With r2SCAN+rVV10, we obtain for a surface Rh atom (bonded to 9 Rh, and to C of the adsorbate; 0.2 Å above the adsorbate-free surface's top heavy atom; one of 3 alike) beside intact adsorbed Co(CO)3(NO) on bare Rh(111) slab (coverage 1.01 per nm²) (remark: at best metastable, as a reacted form is lower) a shortest Rh–Rh bond length of 2.67 Å, a d_max(Rh–Rh) of 2.79 Å and a d(Rh–C_ads) of 1.90 Å.